Within DFT-LDA, H2ZnSO5 (P-1) is found to have a mean electron effective mass of 0.51 m_e.

Within DFT (PBE), WMo2O6 (P3m1) is found to have a mean electron effective mass of 0.63 m_e.